Calculated properties

Compound; Space group; Case; Functional; Remark; Result
B2 RuGa; -; -; r²SCAN; -; "calculated density 10.52 g/cm³; E_compound − E_competing phases 5 meV atom⁻¹; cohesion energy 4.89 eV atom⁻¹; DOS at EF 0.88 per eV per atom"
bilayer with Mo₀.₂₅W₀.₇₅Se₂ on top of SnSe; -; -; r²SCAN+rVV10 with HSE06 band edges; this method failed a lab check: barrier for holes; valence band lineup (SnSe measured from Mo₀.₂₅W₀.₇₅Se₂) 0.646 eV
hexagonal AgCoO₂(101̄0) covered by cubic TiN(100); -; -; r²SCAN+rVV10 with HSE06 band edges; this method failed a lab check: a barrier's change between two metals on one substrate; "Schottky barrier Φn 0.869 eV; Schottky barrier Φp 1.93 eV"
Co₆AlGe; P4/mmm; (001)-oriented surface; r²SCAN; -; surface energy 2.26 J m-2
orthorhombic Cu₂CdSiS₄(010) covered by cubic YH₂(111); -; -; r²SCAN+rVV10 with HSE06 band edges; this method failed a lab check: a barrier's change between two metals on one substrate; "Schottky barrier Φn 0.00894 eV; Schottky barrier Φp 2.35 eV"
W(110) (Im3̄m)/hexagonal WC(112̄0) junction, lattice match 2; -; -; r²SCAN+rVV10; -; "work of separation per unit area 5.43 J m-2; shortest nearest-neighbor distance across the interface 2.08 angstrom; contact potential difference Φ(W) − Φ(WC) 0.179 eV"
orthorhombic CaNb₂O₄(100)/cubic BaSnO₃(100) heterojunction; -; -; r²SCAN+rVV10 with HSE06 band edges; -; "valence band lineup (CaNb₂O₄ measured from BaSnO₃) 3.03 eV; conduction band lineup (CaNb₂O₄ measured from BaSnO₃) 2.54 eV"
orthorhombic Zn₂SnO₄(100) [spinel (110)] covered by orthorhombic FeAl₆(100); -; -; r²SCAN+rVV10 with HSE06 band edges; this method failed a lab check: a barrier's change between two metals on one substrate; "Schottky barrier Φn -0.149 eV; Schottky barrier Φp 2.97 eV"